Formula, Case, Functional, Remark, ⁷¹Ga QCC (C_Q) [MHz]
low-density amorphous structure of InGaZnO4 at 5.53 grams per cubic centimetre, "Ga atom (bonded to 4 O; 3.41 Å from the defect) at an O vacancy holding two H (charge 0; as two H on metals; the missing O was bonded to 3 In and 1 Ga; nearest metals Ga at 1.9 Å, In at 2.3 Å, In at 2.4 Å, In at 2.8 Å and In at 3.6 Å)", HSE06 on r2SCAN geometries, such values missed their lab check; a learned potential made the glass; includes a lasting rearrangement of the glass, -12.3